With DFT (PBEsol), we obtain for the (11-20) surface of BeCd2ZnS4 (R3m) (3.8 Å film) an ionization energy of 6.3 eV.

With DFT (PBEsol), we obtain for ordered CdS0.2Se0.2Te0.6 (No. 160) an energy of formation of -0.4 eV/atom.